Compound	Space group	Method	Result
GaB3As4	P3m1	MACE-MPA-0 (machine-learned potential)	elastic modulus C44 41.01 GPa; polycrystalline Poisson's ratio ν (Hill average) 0.319; Vickers hardness H_V from an empirical formula 6.657 GPa; polycrystalline longitudinal sound velocity 5.611 km s⁻¹; speed of sound (shear waves, polycrystal) 2.895 km s⁻¹; elastic Debye temperature θ_D 384.1 K
Mo4PtNi3	P4/mmm, No. 123	PET-OMat-S (machine-learned potential)	elastic modulus C44 147.8 GPa; polycrystalline Poisson's ratio ν (Hill average) 0.315; polycrystalline longitudinal sound velocity 5.572 km s⁻¹; speed of sound (shear waves, polycrystal) 2.898 km s⁻¹; elastic Debye temperature θ_D 403.3 K